| formula | space group | case | method | remark | result | expt. |
|---|---|---|---|---|---|---|
| monoclinic Na5GaGe2 | P2_1/m | - | r²SCAN | - | magnetic moment 0.00 μB per atom | - |
| monoclinic LaZnGa | C2/m | - | r²SCAN | - | shear modulus 42 GPa; Young's modulus E 102 GPa | - |
| rhombohedral ordered Hg0.2Cd0.8S | R3m | - | Boltzmann transport with scattering in proportion to the density of states (r2SCAN's bands fitted to HSE06's, with spin-orbit coupling) | - | thermopower at 600 K for hole doping of 10²¹ cm⁻³ in the DOS scattering model 35 μV K⁻¹ | - |
| orthorhombic Sc2CdN | Cmcm | - | r²SCAN | - | density 5.44 g cm⁻³; decomposition energy ΔEd (compound minus competing phases) 51 meV atom⁻¹; cohesive energy 4.69 eV per atom; density of states at the Fermi level 0.50 per eV per atom | - |
| tetragonal BaBe2N2 | I4/mcm | - | DD-r2SCANH with spin-orbit coupling | - | computed electronic band gap 2.90 eV | - |
| cubic Sr3Ir4Ga4 | I-43m | - | Allen and Dynes's formula (on r2SCAN's linear response, with PBEsol's spin-orbit correction) | - | anisotropic Eliashberg Tc with the r2SCAN functional (incl. SOC correction, if any) 0.3 K; Tc from the isotropic Eliashberg equations using r2SCAN with any SOC correction applied 0.3 K; clean-limit coherence length (r2SCAN, with any SOC correction) 709 nm | - |
| (110) tetragonal PbBi2O6 surface | P4_2/mnm | - | r²SCAN | - | surface energy σ 0.44 J/m² | - |
| low-temperature GeS2 | Fdd2 | - | r2SCAN+rVV10 | - | static dielectric constant κ 7.0 | - |
| Zn2TeS | I-42d | - | DD-r2SCANH with spin-orbit coupling | - | computed electronic band gap 2.81 eV | ZnS0.5Te0.5 (alloy): band gap 2.36 eV |
| LiScO2 | I41/amd | - | G0W0@r2SCAN, with spin-orbit coupling where it matters, at 300 K | - | G0W0 hole density-of-states effective mass 5.24 m_e | - |
| trigonal AlGeO3 | P-31m | - | HSE | - | computed electronic band gap 4.99 eV | - |
| MgTa2O6 | Pbcn | - | HSE | - | ion-clamped dielectric constant 3.97; min. optical phonon freq. (Γ point) 61 cm-1; highest zone-centre vibrational frequency including the LO shift 925 cm-1 | - |
| (100) triclinic NaCa3MgFeSi4O14 surface | P1 | - | r2SCAN+U | may be polar | surface energy σ 1.06 J/m² | - |
| TaNb4C4 | C2/m | - | Meep, on r2SCAN+rVV10 | - | wire-grid polarisation extinction ratio for 193 nm light 26.1 dB; WGP transmittance at 193 nm 30 % | - |
| Li3CrV2O6 | C2/m | - | HSE | without scattering by spins | phonon thermal conductivity along a at 300 K from the BTE with HSE06 force constants 7.92 W/mK; lattice thermal conductivity along the b axis at 300 K from the Boltzmann transport equation with HSE06 13.42 W/mK; lattice thermal conductivity along the c axis at 300 K (BTE, HSE06) 6.63 W/mK; mean lattice contribution to the thermal conductivity at 300 K with all elements monoisotopic (Boltzmann equation, HSE06) 9.82 W/mK; maximum directional lattice thermal conductivity κ_lat at T = 300 K (BTE with HSE06 force constants) 13.42 W/mK | - |
| BaSrO2 | R-3m | (10-14) surface | r²SCAN | - | E_vac − E_VBM 3.50 eV | - |
| monoclinic VB2O4 | P2_1/c | - | r2SCAN+U+rVV10 | - | formation enthalpy -2.49 eV per atom | - |
| Nd3Co13B2 | P6/mmm | - | r²SCAN | - | formation enthalpy -0.08 eV per atom | - |
| Mg3WN4 | Pmn21 | (010) surface | r²SCAN | - | surface energy σ 1.23 J/m² | - |
| VAl12 | Im-3 | - | r²SCAN | - | cell volume per atom 16.4 A^3/atom | - |
| Ag2MoCl6 | R-3 | (11-20) surface | r2SCAN+rVV10 | - | work function Φ 6.29 eV | - |
| (010) orthorhombic Er2GaSe surface | Cmcm | - | r2SCAN+rVV10 | - | surface energy σ 0.72 J/m² | - |
| monoclinic Na2Ni3O6 | C2/m | temperature: 300 | r2SCAN+U | - | relative weight of four-phonon processes in the scattering of heat-conducting phonons at 300 K (r2SCAN+U Boltzmann transport) 8.2 %; phonon mean free path at 50% cumulative lattice thermal conductivity at 300 K (BTE, r2SCAN+U) 24.2 nm | - |
| PbHg2O4 | C2/m | - | HSE | - | sulfurization energy using H2S -8.49 eV per H₂S | - |